{"formula": "Tl3AsSe3", "sg": "R3m", "xc": "PBE0@PBE", "calculated smallest direct gap [eV]": 1.891, "observed": "band gap = 1.3 eV"}